formula, space group, theory, onset of direct absorption at 1 per μm [eV], computed onset above band gap [eV], onset of direct absorption at 10 per μm [eV], direct absorption at 589 nm [per μm], efficiency of an ideal solar cell 0.5 μm thick by direct absorption [%]
AlGaNiO4, Imma, r2SCAN+U shifted to the HSE06 gap, 4.93, 1.13, 5.52, 0.00, 0.0
C2H6SeSCl2, P2_1, r2SCAN+rVV10 shifted to the HSE06 gap, 3.88, 0.08, 3.92, 0.00, 0.1